r2SCAN run on orthorhombic Li4Ba3Bi4 intermetallic (Immm, No. 71), r2SCAN-optimized geometry with lattice parameters a < b < c (remark: without dispersion, so weakly bound layers or chains may lie too far apart) finished: average Fermi velocity = 4.00 ×10⁵ m/s
r2SCAN run on amorphous In-Ga-Zn oxide (In:Ga:Zn = 2:1:1), O atom (bonded to 2 In and 1 Ga; 2.65 Å from the defect) at interstitial H (charge -1; as H on metal; nearest metals Zn at 1.6 Å, In at 2.1 Å, Ga at 2.7 Å, Zn at 2.8 Å and In at 3.2 Å) (remark: such values missed their lab check; a learned potential made the glass; usually not the lowest form at this charge) finished: ¹⁷O C_Q = 3.84 MHz, η (EFG) = 0.83
RPBE + dilute-defect thermodynamics run on orthorhombic titanium disilicide (Cmcm, No. 63), Si-on-Ti antisite defect (remark: not checked against measurements) finished: E_f,eff (low T, stoichiometric composition) = 2.32 eV
RPBE ΔSCF on r2SCAN+rVV10 geometries run on adsorbate-free Mo(110), Cl atom (bonded to Si, and to Mo of the surface; one of 4 alike) of intact adsorbed Si2Cl6, adsorbed at an areal density of 0.89/nm² (remark: not checked against measurements; at best metastable, as a reacted form is lower) finished: Cl 2p3/2 XPS chemical shift referenced to Cl bonded to Si in the free Si2Cl6 molecule after addition of the adsorbate-free surface's work function = -1.41 eV
PBE0-D3(BJ) on r2SCAN+rVV10 geometries run on non-crystalline GeS2, reaction Ge-S + H2O → Ge-OH + H-S of one molecule with one Ge-S bond, single reaction site picked for a low TS: breaking bond 2.15 Å, first shell of attacked Ge 3 S, first shell of leaving S 2 Ge, angle at leaving atom 105° (remark: the same calculation in r2SCAN+rVV10 missed its lab check on reaction energies; a learned potential made the glass; the attacked bond doesn't fully break) finished: energy of the product minus that of the free molecule plus the empty glass = -0.75 eV
r2SCAN run on cubic IrAl intermetallic (Pm-3m, No. 221), H bound to the Al vacancy, nearest neighbors of H: 2 Ir (remark: not checked against measurements; the real crystal is probably full of vacancies, unlike this ideal one) finished: binding energy of interstitial hydrogen to the vacancy excluding ZPE (positive for attraction) = 1.01 eV, binding energy E_b between the vacancy and the H interstitial (zero-point vibrations included, positive if binding is favourable) = 1.02 eV
optB88-vdW//r2SCAN+rVV10 run on clean tungsten (110) surface, tetrakis(dimethylamido)hafnium adsorbed on a full inhibitor layer of 1,2,4-triazole (bound by triazole → C2H3N3*; 2.7 per nm²), simulation cell cross-section 1.48 nm² (remark: not checked against measurements) finished: molecular E_ads, negative for exothermic adsorption = -1.51 eV
rev-vdW-DF2 run on the reaction Ru(acac)2(CO)2(g) + 8 O2(g) → Ru(s) + 10 CO2(g) + 2 CO(g) + 7 H2(g), acac: acetylacetonate (remark: this method missed its lab check, putting depositions too far uphill) finished: reaction energy from total electronic energies = -27.88 eV, free energy of reaction, ΔG_r, at 200 °C and a partial pressure of 1 bar for each gas = -35.12 eV, free energy of reaction, ΔG_r, at 300 °C and a partial pressure of 1 bar for each gas = -36.36 eV, free energy of reaction, ΔG_r, at 400 °C and a partial pressure of 1 bar for each gas = -37.61 eV
r2SCAN with HSE06 band edges run on c-silicon, Mn in an interstitial position (remark: a lower state may be missing) finished: minimum stable charge state = 0.00 e
HISS run on one added water molecule (whole or as two hydroxyls) in amorphous Ga-Zn oxide (Ga:Zn = 1:5), at a site beside a void where it rests at charge 0 as two hydroxyls, with O bonded to Ga at 1.83 Å, Zn at 1.89 Å, and O bonded to Zn at 1.97 Å, Zn at 2.07 Å, Fermi level at the conduction band minimum, against water vapour (remark: a learned potential made the glass; not checked against measurements, and a related check on crystals missed; without dispersion; one site in one model; includes a lasting rearrangement of the glass) finished: formation energy in charge state 0 = -0.86 eV
ωB97M-V//r2SCAN+rVV10 run on ZrCl4 on clean α-Al2O3(0001), undissociated, 0.73 molecules/nm² (remark: not checked against measurements) finished: binding energy to the surface (negative if bound) = -4.51 eV
PBEsol on HSE06 geometries run on beta-silicon carbide, Si monovacancy, 3C polytype, charge -1, spin 3/2, about Td symmetry, nucleus: Si with 4 C at 1.89 Å, 3.46 Å from the atom with the most spin, mean of 12 alike finished: Voronoi spin population of the atom = 0.000 electrons
ωB97M-V/SMD//B3LYP-D4 run on breaking of the Si–O bond in the SiO2 model compound Si(OSiH3)2F-OSiH3 by the HO2⁻ ion (its O–O bond remaining unbroken) under aqueous conditions, extra explicit waters: 3, etchant: 1 M, mechanism: associative (remark: this method missed its lab check) finished: Δ‡G at 25 °C (greatest increase from the reactants or any preceding local minimum, counting those off the path) = 69.8 kJ mol⁻¹, log10 of the per-bond transition state theory rate in s⁻¹ at 25 °C in 1 M etchant = 0.6, log_10 of the per-bond second-order Eyring rate constant (M⁻¹ s⁻¹) at 25 °C in the dilute limit = 4.4
r2SCAN run on amorphous In-Ga-Zn oxide (In:Ga:Zn = 3:1:1), O atom (bonded to 2 In and 2 Zn; 2.54 Å from the defect) at an O vacancy (charge 0; the missing O was bonded to 2 In and 1 Zn; nearest metals In at 1.3 Å, In at 2.2 Å, Zn at 2.8 Å, Ga at 3.2 Å and In at 3.5 Å) (remark: such values missed their lab check; a learned potential made the glass; includes a lasting rearrangement of the glass; the sign means little, as η is near 1) finished: ¹⁷O C_Q = 3.55 MHz, η (EFG) = 0.96
PBEsol run on polar orthorhombic (Pca21) Hf0.5Zr0.5O2 with Y on 6.25% of the cation sites and compensating vacancies on 1.56% of the O sites, (111) film at -1% biaxial strain, one quasi-random Hf15Zr15Y2O63 cell, single domain, axis 1 the long one and 3 along the polarization as counted from fluorite (remark: not checked against measurements) finished: piezoelectric modulus d33,f of a laterally clamped film along the surface normal = -2.47 pm/V
r2SCAN+rVV10 run on Si40C44H60 model of a-SiC:H at 42 at% H, reaction Si-C + H2O → Si-OH + H-C of one molecule with one Si-C bond, one 1.92 Å bond chosen for a low-energy saddle point, first shell 1 H + 3 C around the attacked Si and 4 Si around the leaving C, whose remaining bonds make angles of 82°, 110° and 130° with that bond (remark: this method missed its lab check on reaction energies; the glass is a bond-switching model) finished: Δ_rG at 25 °C and gas partial pressures of 1 bar each = -0.57 eV, Δ_rG at 400 °C and gas partial pressures of 1 bar each = 0.05 eV, Δ_rG at 900 °C and gas partial pressures of 1 bar each = 0.84 eV
transition-state theory on r2SCAN-D4//PBE0-D3(BJ) run on gas-phase reaction GeH3(OSiMe3) → GeH2 + SiMe3(OH) (remark: not checked against measurements) finished: log10(k∞/s⁻¹) at 200 °C = -12.2, log10(k∞/s⁻¹) at 300 °C = -7.8, log10(k∞/s⁻¹) at 400 °C = -4.6
transition-state theory on optB88-vdW//r2SCAN+rVV10 run on amorphous HfO2 with 6.7 OH per 100 Å² of surface, reaction C3H9Si* + H2O → C3H10OSi + H* at a full inhibitor layer of (diethylamino)trimethylsilane (bound by SiMe3(NEt2) + H* → SiC3H9* + C4H11N; 2.5 per nm²), supercell area 1.19 nm², p_gas = 10 Pa (remark: r2SCAN+rVV10 missed its lab check on layers' densities and losses; one patch of a glass that a learned potential made; the loss may only thin the layer; with estimated vibrations) finished: log10 of the site-normalized net reaction rate in s⁻¹ at 150 °C, with competing channels neglected = -14.1, log10 of the site-normalized net reaction rate in s⁻¹ at 250 °C, with competing channels neglected = -11.3, log10 of the site-normalized net reaction rate in s⁻¹ at 350 °C, with competing channels neglected = -9.4, log10 of the site-normalized net reaction rate in s⁻¹ at 450 °C, with competing channels neglected = -8.0
LDA run on polar orthorhombic Hf0.5Zr0.5O2 (space group 29) with cation-site Ga at 6.25% and compensating O vacancies on 1.56% of the O sublattice, (111)-oriented film at +2% epitaxial strain, biaxial, one Hf15Zr15Ga2O63 special quasirandom structure, uniform switching through the Pbcm phase, oxygen ions passing through the cation planes (remark: not checked against measurements) finished: transition-state energy for polarization switching, relative to the initial polar state = 156.6 meV per formula unit, end-point energy difference of the switching path (final minus initial) at fixed dopant arrangement = 12.0 meV per formula unit, spontaneous polarisation along c, taken as half the switched charge = 73.2 μC/cm²
PBEsol ΔSCF on r2SCAN geometries run on orthorhombic Hf0.5Zr0.5O2 between W(001) electrodes with 6.0 more O per nm², W atom (bonded to 1 O at 2.16 Å and 10 W at 2.73 to 3.28 Å; bonded to the added O; 3.1 Å into the electrode from the electrode's outer plane that the polarization points towards) at interstitial O (3.0 Å into the electrode from the electrode's outer plane that the polarization points towards) in a stack (remark: atoms' shifts narrowly missed their lab check; one small model of the interface; the stack has a lower, rebuilt form) finished: W 4f7/2 core-level binding energy referenced to E_F and calibrated against one experimental peak = 31.39 eV, W 4f XPS chemical shift from the mean line of the electrode interior in the defect-free stack = 0.34 eV, initial-state component of the W 4f binding-energy shift, referenced to the average peak position inside the electrode in the defect-free structure = 0.41 eV, final-state (FS) part of the tungsten 4f photoemission shift from the average line inside the electrode before the defect is introduced = -0.07 eV
one-shot HSE06 on r2SCAN+rVV10 orbitals and geometries run on a free-standing (112) film of 8 cation layers cut from tetragonal (P42/nmc) Hf0.5Zr0.5O2, indexed on a 3.6 × 3.6 × 5.2 Å cell, Hf and Zr in alternate planes, with 1 × (O added as a peroxide) on each face per 37 Å² cell (remark: not checked against measurements; rough, as the bare film leaves this phase) finished: ΔE per O added as peroxide (from bare film + O2, ΔE < 0 favourable) = 0.090 eV
PBEsol run on perovskite SrHfO3 with 2 Ca for Sr in 8 formula units, one quasi-random cell, stress-free, space group P21/m, pseudocubic axes a ≤ b ≤ c (remark: the same calculation in PBEsol on the r2SCAN+rVV10 structure missed its lab check) finished: high-frequency dielectric constant along a = 4.42, optical dielectric constant along the b axis = 4.44, ε^∞_cc = 4.47
scalar-relativistic r2SCAN run on an isolated pair of neutral Ba and Re atoms, lowest electronic state found, classical scattering by the repulsive part of the potential, Ba striking Re at rest, by laboratory energy (remark: not checked against measurements) finished: nuclear stopping cross-section S_n(E) at E = 174 eV = 479 eV Å², nuclear stopping cross-section S_n(E) at E = 521 eV = 958 eV Å², nuclear stopping cross-section S_n(E) at E = 1737 eV = 1860 eV Å², nuclear stopping cross-section S_n(E) at E = 5212 eV = 3150 eV Å²
r2SCAN+rVV10 run on Ge(001)-(2×1)-H surface, neutral As atom on Ge's site, periodic surface cell, 1.28 nm² (remark: this method missed its lab check) finished: E(layer 6) − E(layer 9) = 0.00 eV, segregation energy from the ninth atomic layer to the top atomic layer, with that site's H gone to the gas as ½ H2 (negative if favourable) = -1.01 eV
r2SCAN+rVV10//rev-vdW-DF2 run on formation of surface-bound EtCp and one O adatom from the adsorbed ring species cyclo[C(CH2CH3)(O)CHCHCHCH] on Ir(111) (remark: the same calculation in rev-vdW-DF2 missed its lab check) finished: forward barrier E_a,fwd, referenced to the adsorbed reactant = 0.90 eV
r2SCAN molecular dynamics run on fluorinated monoclinic ZrO2(001), with 7.5 bridging F per nm², recoil ejection of O from the surface, kick along the outward normal to the O atom, which has 2 O-Zr bonds to the surface and lies 0.22 Å below the highest atom, 1.07 nm² cell at 0 K, one trajectory after a recoil of 10.43 eV finished: PE gain (t = 65.07 fs) = 9.28 eV
transition-state theory on ωB97M-V//r2SCAN+rVV10 run on a-Si3N4 with 4.3 NH2/nm² and 4.3 NH/nm², reaction N-H* + Ru(tmm)(CO)3 → N-Ru(CO)3(tmm·H)* (Ru(tmm)(CO)3 = tricarbonyl(trimethylenemethane)ruthenium) at a full inhibitor layer of pivalic acid (bound by tBuCOOH + NH2* → C5H9O2* + NH3; 3.4 per nm²), less one molecule per cell,, supercell area 1.16 nm², p_gas = 10 Pa (remark: not checked against measurements; from a constrained structure, not a true saddle; its edge-sharing tetrahedra may be unusually reactive; one patch of a glass that a learned potential made; the product can fall back, so it assumes a further step that takes 1 s; the slab has a lower form; with estimated vibrations) finished: log10 of the site-normalized net reaction rate in s⁻¹ at 150 °C, with competing channels neglected = -23.8, log10 of the site-normalized net reaction rate in s⁻¹ at 250 °C, with competing channels neglected = -21.9, log10 of the site-normalized net reaction rate in s⁻¹ at 350 °C, with competing channels neglected = -20.5
CCSD(T)//ωB97X-D3(BJ) run on gas-phase dissociative ionization e⁻ + GaMe(OAc) → GaMe + OAc⁺ (rearranged) + 2 e⁻ (remark: not checked against measurements) finished: 0 K thermochemical threshold energy = 10.80 eV
transition-state theory on r2SCAN+rVV10 run on Cu2O(100) slab with 5.6 bridge-bonded OH per nm² (native Cu oxide model), reaction Mo(C6H6)2 → C12H11Mo* + H* (by C-H scission), supercell area 1.43 nm², p_gas = 10 Pa (remark: this method missed its lab check on sticking probabilities; a lower path may exist; a structure isn't fully relaxed) finished: log10 of the gross forward rate per site in s⁻¹ at 250 °C, not corrected for the reverse reaction = -5.4
PBEsol run on orthorhombic platinum silicide (Pnma, No. 62), randomly distributed Si_Pt substitutional defects, Pt-site fraction 6%, overall site fraction 3.0/100 (remark: the perfect host distorts too; many defects may have changed form on relaxing) finished: Fermi-level DOS per atom = 0.26 states/(eV atom)
PBEsol ΔSCF on r2SCAN+rVV10 geometries run on hydroxylated α-cristobalite SiO2(101) (single silanols, 4.9 OH/nm²), surface O atom (bonded to H and Si, and to Zr of the adsorbate; level with the adsorbate-free surface's top heavy atom) beside the adsorbed product of the step O-ZrCl3* + NH3 → O-ZrCl2(NH2)* + HCl (earlier: ZrCl4 binds at O-H and loses Cl as HCl), adsorbed at an areal density of 0.61/nm² (remark: its lab check passed, but had no case like this; the product may have lower forms) finished: BE(O 1s) relative to E_vac of the surface prior to adsorption (single-line experimental calibration) = 539.38 eV, E_B(O 1s) − E_B(substrate O 1s) = 1.44 eV
r2SCAN on r2SCAN+rVV10 geometries run on clean RuAl(110), surface Ru atom (bonded to 6 Al and 4 Ru, and to I of the adsorbate; 0.1 Å above the adsorbate-free surface's top heavy atom; one of 5 alike) beside reacted SiI4 (split into ISi (on Ru) and 3 × I (on Ru)), adsorbed at an areal density of 1.00/nm² (remark: other products may be lower) finished: ground-state Bader charge of Ru = -1.63 e, Q_Bader of Ru (final state, incl. core-hole charge) = -1.50 e, full span of initial-state Ru 3d5/2 XPS shifts within the set of like atoms (highest − lowest) = 0.12 eV